DFT results

compound & space group & case & method & cohesive energy [eV per atom] \\
\hline
geikielite (MgTiO3) & R-3 & on the r2SCAN structure & diffusion Monte Carlo & 6.04 \\